First-principles data

baghdadite (Ca3ZrSi2O9) / DFT-r2SCAN / specific isochoric heat capacity cv at T = 298 K 0.652 J/(g K)